First-principles data

iridium (Ir) (Fm-3m), freestanding (100) thin film (t = 1.16 nm), 6 atomic planes, ordered array of 6.7 Cl adatoms per nm² on the upper surface by RPBE on rescaled r2SCAN geometries → density of states at the Fermi level (per atom of the conductor) 0.952 states/(eV atom)
Ru (P63/mmc), free-standing 0.68 nm thick (11-20) film, 5 atomic layers by PBEsol + non-self-consistent spin-orbit coupling on rescaled r2SCAN geometries (remark: functionals differ widely on its moments) → density of states at the Fermi level 1.43 states/(eV atom)